At the HSE06 level, monoclinic Ti3W5 in #6 shows a calculated E_g of 0.00 eV.

According to LAK, rhombohedral La2MgSiO6 in #148 has a calculated minimum vertical band gap of 4.834 eV.

At the PBEsol+SOC level, rhombohedral MoCu2Br6 in #148 (+2.4% (0001) biaxial strain, out-of-plane dimension fixed) shows an electronic DOS in a window of about ±0.2 eV centered on the Fermi energy of 0.525 states/eV per atom, a largest on-site spin moment of 1.806 μ_B and a maximum magnitude of the site-projected orbital moment of 0.065 μ_B.

According to HSE06, orthorhombic CuIn in #63 has an electronic DOS in a window of about ±0.2 eV centered on the Fermi energy of 0.288 states/eV per atom and a mean Fermi velocity ⟨v_F⟩ of 12.27 10⁵ m/s.

According to LDA, cubic TiCaF6 in #225 has a calculated E_g of 4.98 eV.

At the r²SCAN-L level, orthorhombic NbTa3C2N2 in #25 shows an electronic DOS in a window of about ±0.2 eV centered on the Fermi energy of 0.538 states/eV per atom.

According to PBEsol, tetragonal Cu3TiS4 in #121 has a calculated E_g of 0.00 eV.

According to r2SCAN, monoclinic ZrSrSi2O7 in #5 (lattice fixed to that of SrZrGe2O7) (remark: without LO-TO splitting) has a top zone-centre optical mode of 910 1/cm.